First-principles data

Task: estimate the rSCAN result for MgGe2Br6 (space group P-3m1).
Answer: effective mass of electrons 0.40 m₀

Q: What does mBJ give for Pb2ZrSnO6 (lead zirconium tin oxide) (space group Pmm2) ([100] axis strained uniaxially by +1.5%)?
A: The effective mass of electrons is 0.39 m₀.

Q: What does r2SCAN give for MgZn4O5 (magnesium zinc oxide) (space group C2/m) ([001] axis strained uniaxially by +1.5%)?
A: The effective mass of electrons is 0.24 m₀.

Task: estimate the PBEsol result for cesium lead iodide (CsPbI3) (space group I4/mcm) ([100] axis strained uniaxially by +1.2%).
Answer: effective mass of electrons 0.17 m₀

Q: What does RPBE give for Ag2TaNbO6 (silver tantalum niobium oxide) (space group R3) (remark: doubtful)?
A: The effective mass of electrons is 0.92 m₀.

Q: What does LDA give for K3NbO8 (potassium niobium oxide) (space group I-42m) (in the unit cell of Rb3NbO8)?
A: The effective mass of electrons is 2.17 m₀.

Task: estimate the LDA result for WMoSe4 (space group P-6m2) (+2% biaxial strain in the (0001) plane, other dimensions held).
Answer: effective mass of electrons 0.68 m₀

Q: What does PBEsol give for GaAl2Sb2As (space group Cm)?
A: The effective mass of electrons is 0.06 m₀.